DFT results

Calculations on Ba2LaFeO6 [Fm-3m, #225] with r2SCAN+U shifted to the HSE06 gap yield a refractive index extrapolated to infinite wavelength of 2.42, an optical permittivity ε_opt of 5.88, a n at 589 nm of 2.68, a lowest photon energy with direct absorption coefficient α_dir ≥ 1 μm⁻¹ of 2.72 eV, a calculated offset of the absorption onset above the band gap of 0.06 eV and a lowest photon energy with direct absorption coefficient α_dir ≥ 10 μm⁻¹ of 2.87 eV.
With r2SCAN+rVV10 shifted to the HSE06 gap, we obtain for C8H7KS2 [P2_1/c, #14] a lowest photon energy with direct absorption coefficient α_dir ≥ 1 μm⁻¹ of 2.82 eV, a calculated offset of the absorption onset above the band gap of 0.08 eV, a lowest photon energy with direct absorption coefficient α_dir ≥ 10 μm⁻¹ of 3.44 eV, a direct-transition absorption coefficient α(589 nm) of 0.00 per μm and a limiting efficiency of a 0.5-micrometre-thick solar cell based on the direct absorption spectrum of 6.3 %.
Calculations on beta-Sr2GeN2 with r2SCAN meta-GGA yield an interband ε2 at 3 eV of 4.5 and an interband ε2 at 5 eV of 4.6.
Calculations on LaBiO2Br2 [P4mm, #99] with r2SCAN+rVV10 yield a hole eff. mass (ab plane) of 1.4 m_0 and an effective hole mass along the crystallographic c axis of 3.5 m_0.
With r2SCAN meta-GGA, we obtain for YNiSn [Pnma, #62] a reflectance at 450 nm of 43 %, a reflectance at 550 nm of 42 %, a reflectance at 633 nm of 48 % and a reflectance at 650 nm of 49 %.
Calculations on CuGa [Pnma, #62] with r2SCAN meta-GGA yield a reflectance at 450 nm of 73 %, a reflectance at 550 nm of 70 %, a reflectance at 633 nm of 67 % and a reflectance at 650 nm of 67 %.
Calculations on NiPdO [P4/mmm, #123] with r2SCAN meta-GGA yield a rigidity modulus of 38.4 GPa, a modulus of elasticity in tension of 107 GPa, a negative ratio of transverse to axial strain of 0.39, a D_calc of 8.67 g/cc, a bulk modulus B of 168 GPa and an elastic anisotropy index Aᵁ of 5.4.
With r2SCAN+U, we obtain for Cr3W(PO4)6 [P1, #1] a per-atom electron population of the occupied Cr(3d) states of 3.9, an occupied Cr 3d band centre relative to the VBM of -3.32 eV, a per-atom electron population of the occupied W(5d) states of 3.0, an occupied W 5d band centre relative to the VBM of -6.01 eV, a per-atom electron population of the occupied P(3p) states of 1.0 and an occupied P 3p band centre relative to the VBM of -5.59 eV.
Calculations on Ba2TeI2 [P-3m1] with r2SCAN+rVV10 yield an electron eff. mass (ab plane) of 0.49 m_0 and an effective electron mass in the c direction of 0.63 m_0.
With HSE06 hybrid DFT, we obtain for KVOF4 [P2_1/c, #14] a calculated bandgap energy of 5.4 eV.
Calculations on Ba2Au12Al7 [P-6] with r2SCAN meta-GGA yield a density of states at the Fermi level of 0.31 per eV per atom.
Calculations on Rb2AgHg [P2_1/m, #11] with r2SCAN meta-GGA yield a silver electric field gradient (Vzz) of -3.46 ×10²¹ V/m² and an electric field gradient asymmetry η at the silver nucleus of 0.70.